Calculations on the fourth transition state in the aqueous oxidation of the Si-B bond of SiH2(OH)-BH3⁻ (a cluster model of boron-doped silicon) by H2SO5 (3 further explicit waters, etchant at 1 mol/L, its parts already together, multistep oxidation; at this point: B-O forms, Si-B breaks, O-O breaks and 2 H transfers) with ωB97M-V/SMD//B3LYP-D4 (remark: probably too high, as this functional overestimates saddles with a long O-O bond) yield a Wiberg bond order between the central Si and the leaving B of 0.18, an IAO partial charge of the central Si of 1.30 e and a charge of the departing B atom in the intrinsic atomic orbital basis of -0.36 e.